Calculated properties

With HSE06 hybrid DFT, we obtain for Hg3Zn3Se5Te in C2/m, #12 a calculated bandgap energy of 0.00 eV.
With GW (G0W0 from r2SCAN), we obtain for AuCsSe2 in P4/mbm, #127 (pressure: 1 GPa) a calculated minimum direct band gap of 2.563 eV.